Crystal & Space group & Functional & DOS within ~0.2 eV of E$_{F}$ [states/eV per atom] \\
\hline
Cu2 Ge1 Hg1 Se2 Te2 & Fmm2, #42 & r2SCAN+SOC & 0.058 \\